- rhombohedral Te8TiV3 [R-3m], 120° spin structure: rVV10 density of states within about 0.4 eV of the Fermi level 0.787 states/eV per atom, largest spin moment on one atom 1.198 μB, energy relative to the parallel start 39.02 meV per V atom
- orthorhombic Cr2Hf3In3 [Immm], AFM, alternating (110) planes: GGA-PBEsol density of states within about 0.4 eV of the Fermi level 0.969 states/eV per atom, largest spin moment on one atom 1.922 μB, energy relative to the ferromagnetic start 31.81 meV per Cr atom
- orthorhombic AuCsTe3U [Cmcm], +2.4% biaxial strain parallel to (010): GGA-PBEsol density of states within about 0.4 eV of the Fermi level 1.070 states/eV per atom, spin polarisation near the Fermi level 99.31 %, largest spin moment on one atom 2.078 μB, energy relative to the unstrained cell 6.611 meV/atom, mean in-plane stress, positive in tension 1.153 GPa
- hexagonal MoN2W [P-6m2], 10 GPa: r²SCAN density of states within about 0.4 eV of the Fermi level 0.524 states/eV per atom
- orthorhombic F5SnV [Immm], spin-polarized, FM: r²SCAN density of states within about 0.4 eV of the Fermi level 0.396 states/eV per atom, spin polarisation near the Fermi level 100 %
- trigonal AlGa7Te8 [P3m1], in the Ga7AlSe8 lattice: vdW-DF2 density of states within about 0.4 eV of the Fermi level 0.044 states/eV per atom
- rhombohedral Mg2S5Se2Sn5 [R3m], -0.8% biaxial strain parallel to (10-10): GGA-PBEsol density of states within about 0.4 eV of the Fermi level 0.076 states/eV per atom, energy relative to the unstrained cell 0.885 meV/atom, mean in-plane stress, positive in tension -0.797 GPa
- Y4RuNi3 [I4/mmm], +1.5% biaxial strain in the (001) plane, other dimensions held: GGA-PBEsol density of states within about 0.4 eV of the Fermi level 0.629 states/eV per atom, energy relative to the unstrained cell 5.809 meV/atom, mean in-plane stress, positive in tension 3.276 GPa
- trigonal BaMoO6W [P-31m]: MVS density of states within about 0.4 eV of the Fermi level 0.452 states/eV per atom, largest spin moment on one atom 1.166 μB
- LaFe3O4 [Pm-3n]: HSE density of states within about 0.4 eV of the Fermi level 0.306 states/eV per atom, spin polarisation near the Fermi level -83.94 %, largest spin moment on one atom 3.498 μB
- trigonal AgCu4In4Pt3 [P3m1], in the Ni3AgCu4In4 lattice: r²SCAN density of states within about 0.4 eV of the Fermi level 0.280 states/eV per atom
- Nb2AlW12 [I4/m], +4.5% shear strain between [110] and [001]: GGA-PBEsol density of states within about 0.4 eV of the Fermi level 0.559 states/eV per atom, energy relative to the unstrained cell 12.28 meV/atom, shear stress 5.544 GPa
- monoclinic GeSiTi [P2/c], -1.5% biaxial strain parallel to (010): optB88-vdW density of states within about 0.4 eV of the Fermi level 0.380 states/eV per atom
- monoclinic CoNi3Si4Ti4 [Pm], uniaxial strain ∥ [010]: -3%: DFT-LDA density of states within about 0.4 eV of the Fermi level 0.639 states/eV per atom
- rhombohedral Nb7Pt [R-3m]: WC density of states within about 0.4 eV of the Fermi level 0.845 states/eV per atom
- rhombohedral Al2CCr5N2 [R-3m], nonmagnetic calculation: GGA-PBEsol density of states within about 0.4 eV of the Fermi level 1.052 states/eV per atom, energy relative to the ferromagnetic start 43.88 meV per Cr atom
- trigonal AuPdS4V2 [P312], uniaxial [0001] strain of +1%, laterally clamped: r²SCAN density of states within about 0.4 eV of the Fermi level 0.465 states/eV per atom, energy relative to the unstrained cell 2.039 meV/atom, uniaxial stress, positive in tension 3.985 GPa
- Nb5Ge3 [I4/mcm], +0.5% biaxial strain in the (100) plane: r²SCAN density of states within about 0.4 eV of the Fermi level 0.418 states/eV per atom, energy relative to the unstrained cell 1.033 meV/atom, mean in-plane stress, positive in tension 1.942 GPa
- orthorhombic FeGaIn [Pmmm], AFM, alternating (100) planes: r²SCAN density of states within about 0.4 eV of the Fermi level 0.616 states/eV per atom, largest spin moment on one atom 1.928 μB
- Ru2PO5 [I41/amd]: WC density of states within about 0.4 eV of the Fermi level 0.200 states/eV per atom
- orthorhombic CrOPSi [Pmc21], ↑↑↓↓ spin order: optPBE-vdW density of states within about 0.4 eV of the Fermi level 0.315 states/eV per atom, largest spin moment on one atom 3.797 μB, energy relative to the parallel start -107.3 meV per Cr atom
- monoclinic Ca3Ga2Ru2Sr [Cm]: HSE03 density of states within about 0.4 eV of the Fermi level 0.585 states/eV per atom
- monoclinic GeLa6S2Te3 [C2/m], uniaxial strain ∥ [010]: +1.2%: r²SCAN density of states within about 0.4 eV of the Fermi level 0.465 states/eV per atom, energy relative to the unstrained cell 1.003 meV/atom, uniaxial stress, positive in tension 0.830 GPa
- Ru2In3Pb [Pmmm]: rev-vdW-DF2 density of states within about 0.4 eV of the Fermi level 0.591 states/eV per atom
- monoclinic C2NSi3W6 [P2], +0.5% biaxial strain parallel to (001): r2SCAN-L density of states within about 0.4 eV of the Fermi level 0.471 states/eV per atom
- FeCoAl2 [I41/amd]: GGA-PBEsol density of states within about 0.4 eV of the Fermi level 0.775 states/eV per atom, spin polarisation near the Fermi level -37.17 %, shear modulus (Hill average) 117.7 GPa, Young's modulus (Hill average) 293.3 GPa, highest zone-centre vibration of the computed cell 407.9 cm⁻¹, largest spin moment on one atom 0.527 μB
- orthorhombic GeHf2SiV2 [Cmmm]: r²SCAN density of states within about 0.4 eV of the Fermi level 0.511 states/eV per atom, energy relative to the Cmcm order -2.681 meV/atom
- WCo2Pt [I4/mmm], at 5 GPa: WC density of states within about 0.4 eV of the Fermi level 1.047 states/eV per atom, largest spin moment on one atom 0.737 μB
- Pb3Nb2ZrO9 [P-3m1]: r2SCAN+rVV10 density of states within about 0.4 eV of the Fermi level 0.337 states/eV per atom
- rhombohedral Ag2AuIn6Ni3Pd3 [R3]: GGA-PBEsol density of states within about 0.4 eV of the Fermi level 0.489 states/eV per atom
- AuCu2GaTe4 [Fmm2]: GGA-PBEsol density of states within about 0.4 eV of the Fermi level 0.507 states/eV per atom
- monoclinic Ba4O7SW2 [C2/m]: HSE density of states within about 0.4 eV of the Fermi level 0.227 states/eV per atom